Computed values

## fluorinated monoclinic HfO2(001), with 7.6 bridging F per nm², O atom (bonded to H and C, and to Hf of the surface; donating an H bond to O) of intact adsorbed EtOH, coverage 0.95 per nm²
r2SCAN ΔSCF on r2SCAN+rVV10 geometries results
remark: its lab check passed, but had no case like this; one of several forms of this termination; the surface is metastable, as it has a lower form
O 1s BE (vs. E$_{vac}$ of the adsorbate-free surface, one-point calibration to experiment): 539.13 eV
O 1s chemical shift referenced to the substrate's own O 1s line: 2.69 eV
O 1s initial-state shift vs. the substrate line: 1.24 eV
screening component of the substrate-referenced oxygen 1s binding-energy shift: 1.45 eV

## α-cristobalite SiO2(101) with 2.4 OSiMe3 and 2.4 OH per nm², O atom (in a molecule with no bond to the surface; bonded to H and C; donating an H bond to O) of intact adsorbed EtCOOH, coverage 0.61 per nm²
HSE06 ΔSCF on r2SCAN+rVV10 geometries results
remark: its lab check passed, but had no case like this; one of several forms of this termination; at best metastable, as a reacted form is lower
O 1s BE (vs. E$_{vac}$ of the adsorbate-free surface, one-point calibration to experiment): 538.43 eV
O 1s chemical shift referenced to the substrate's own O 1s line: 1.20 eV